{"compound": "MgCoGa₂", "space_group": "Pnma", "system": "(101) facet, spin polarization neglected", "method": "r2SCAN meta-GGA", "specific surface energy [J m⁻²]": 1.34}
{"compound": "La₂Pa", "space_group": "I4/mmm", "system": "(001) facet", "method": "r2SCAN+rVV10", "specific surface energy [J m⁻²]": 0.79}
{"compound": "NbFeSn", "space_group": "Pnma", "system": "(100) facet", "method": "r2SCAN meta-GGA", "specific surface energy [J m⁻²]": 1.47}
{"compound": "ErRh₂Si₃", "space_group": "P6/mmm", "system": "(213̄1) facet", "method": "DFT (PBEsol)", "specific surface energy [J m⁻²]": 1.54}
{"compound": "MnGaN₂", "space_group": "I4̄2d", "system": "(213) facet", "method": "r2SCAN meta-GGA", "specific surface energy [J m⁻²]": 1.56}
{"compound": "ZrWMn", "space_group": "Imma", "system": "(031) facet", "method": "r2SCAN meta-GGA", "specific surface energy [J m⁻²]": 2.48}
{"compound": "Y₆Ni₃Rh₃Bi₄Sb₂", "space_group": "Pmm2", "system": "(100) facet, spin polarization neglected", "method": "r2SCAN meta-GGA", "specific surface energy [J m⁻²]": 1.15}
{"compound": "CuCdBeAlTe₄", "space_group": "I4̄", "system": "(102) facet", "method": "r2SCAN+rVV10", "specific surface energy [J m⁻²]": 0.51}